Computed values

According to r2SCAN+rVV10, pyridine adsorbed on GaN(0001), with H on three in four of the top Ga atoms (coverage 0.95 per nm², intact) (remark: the slab has an unscreened polarization field; at best metastable, as a reacted form is lower in r2SCAN+rVV10; a bond of the surface opens) has a slab deformation energy of 0.53 eV, a ΔE_def of the adsorbate of 0.03 eV, an adsorbate-surface interaction energy E_int at the adsorbed geometry of -2.27 eV and a non-local van der Waals contribution to the adsorption energy of -0.37 eV.